OH-terminated amorphous SiO2 (4.1 OH nm⁻²), reaction [CH3O3S]* + Hf(NMe2)4 → NMe2* + [CH3O3S]Hf(NMe2)3 (Hf(NMe2)4 = tetrakis(dimethylamido)hafnium) at a full inhibitor layer of methanesulfonic acid (bound by MeSO3H + OH* → CH3SO3* + H2O; 3.4 per nm²), 1.45 nm² supercell, gas pressure 10 Pa / transition-state theory on HSE06-D3(BJ)//r2SCAN+rVV10 (remark: not checked against measurements; an unconfirmed saddle; one patch of a glass that a learned potential made; the separated products may be too high; the slab has a lower form; with estimated vibrations) / log10 of the net turnover frequency in s⁻¹ at 150 °C, neglecting competing reactions -5.9 / log10 of the net turnover frequency in s⁻¹ at 250 °C, neglecting competing reactions -5.8 / log10 of the net turnover frequency in s⁻¹ at 350 °C, neglecting competing reactions -5.7